rhombohedral Sr₂Bi₂ZnTi₃O₁₂ in R3; HSE06; calculated VBM–CBM gap: 4.34 eV
monoclinic BaSrPH in C2/m; r2SCAN+rVV10; magnetization M: 0.00 μB per atom
tetragonal Cd₃Sb₂O₈ in I4₁/a, temperature: 300; r2SCAN; highest principal lattice thermal conductivity (LTC) at 300 K from an r2SCAN phonon BTE calculation: 1.94 W/(m·K); isotopically pure average lattice thermal conductivity at 300 K (r2SCAN, BTE): 1.76 W/(m·K); four-phonon scattering rate of heat-carrying phonons normalized to their total rate at 300 K (Boltzmann equation, r2SCAN functional): 11.7 %; phonon mean free path at 50% cumulative lattice thermal conductivity at 300 K (BTE, r2SCAN): 32.4 nm; lattice thermal conductivity κa at 300 K from r2SCAN BTE calculations: 1.67 W/(m·K); phonon thermal conductivity along b at 300 K from r²SCAN Boltzmann transport calculations: 1.67 W/(m·K)
monoclinic Ca₂InGa₂GeSi₂O₁₂F in P2₁/m, start: r²SCAN, carriers: holes; G0W0@r2SCAN; mh* (G0W0, lightest direction): 1.66 m_e; mh* (G0W0, heaviest direction): 9.90 m_e; G0W0 hole density-of-states effective mass: 3.41 m_e; assured m*_DOS,h (G₀W₀): 3.41 m_e; p-type Fermi surface complexity factor Nv*K* from G0W0: 1.0; assured hole Fermi-surface complexity factor Nv*K* at the G₀W₀ level: 1.0
orthorhombic PtSnO₄ in Cmmm; r2SCAN; atomic volume: 11.5 A^3/atom
tetragonal Sm₂SbSi₆N₁₁ in P4bm; r2SCAN (remark: 4f moments left out); magnetization M: 0.00 μB per atom
tetragonal SmNi₂Si₂ in I4/mmm; r2SCAN, harmonic; lowest Γ-point optical phonon frequency (r2SCAN, negative if imaginary): 132 cm⁻¹; r2SCAN frequency of the highest-lying Γ phonon before the LO-TO correction: 357 cm⁻¹; lowest r2SCAN phonon frequency at zone-boundary points q = G/2 (negative if imaginary): 90 cm⁻¹; largest-magnitude imaginary frequency in the r2SCAN phonon spectrum (shown as negative, 0 if none): 0 cm⁻¹; maximum phonon frequency (r2SCAN): 358 cm⁻¹; average phonon frequency ⟨ω⟩ calculated with r2SCAN: 218 cm⁻¹
tetragonal NbGa₂Al in I4/mmm; r2SCAN; shear modulus: 105 GPa; Young's modulus: 250 GPa
tetragonal MgAl₂Te₄ in I4̄, gap: HSE06, wavelength: 248, period: 100, width: 30, height: 150; an index that was given by hand (remark: with an index that was given by hand); optical transmission through the wire-grid polarizer (WGP) at 248 nm: 41 %; Re(ñ) of the film at 248 nm: 2.79; film k at 248 nm: 1.60
monoclinic Sb₂Te₃ (diantimony tritelluride) in C2/m, temperature: 600, bands: hse06, carriers: electrons, doping: 19; AMSET without the carriers' screening of phonons (r2SCAN's bands fitted to HSE06's, with spin-orbit coupling); POP share of the total electron scattering rate at 600 K (pure crystal): 90 %; Fröhlich scattering rate for electrons in the pristine material at 600 K: 58.9 per ps; electrical conductivity at an electron concentration of 10¹⁹ cm⁻³ and 600 K (AMSET): 184 S/cm; AMSET-predicted Seebeck coefficient α at 600 K for 10¹⁹ cm⁻³ electron doping: -313 μV/K
orthorhombic YSc₂Au₆ in Immm, gap: HSE06, wavelength: 273, period: 110, width: 33, height: 165; Meep, on r2SCAN; wire-grid extinction ratio (ER) at λ = 273 nm: 36.8 dB; optical transmission through the wire-grid polarizer (WGP) at 273 nm: 43 %
orthorhombic Lu₂GaSi in Amm2, spin-orbit: if heavy; the bands' velocities (r2SCAN, with PBEsol's spin-orbit correction); r2SCAN plasma energy including any spin-orbit correction: 3.83 eV
orthorhombic K₂SnNb₃O₉ in Pmm2; r2SCAN; magnetization M: 0.00 μB per atom
rhombohedral MgNi₉Ge₂AsO₁₆ in R3̄m, double counting: following, bands: r2scan, kelvin: 600, wavelength: 5000; r2SCAN+DMFT at 600 K with no U on the anions; band gap in the paramagnetic state (DMFT optics): 0.0 eV; reflectance at a wavelength of 5000 nm from dynamical mean-field theory: 89 %; DMFT absorption coefficient at 5000 nm: 18.6 per μm; optical spectral weight ratio SW_DMFT/SW_band (0.5 eV cutoff): 22 %; DMFT solar absorptance of a flat metal surface: 86 %; T_vis of a 10 nm metal film from DMFT: 94 %
cubic Li₂IrSb in F4̄3m; r2SCAN+rVV10; reflectivity difference ΔR between polarisations at λ = 633 nm: 0 points; CIELAB a* − b*: 13
Na2BiTi2TaO3F12 in Cc; HSEsol; magnetization M: 0.00 μB per atom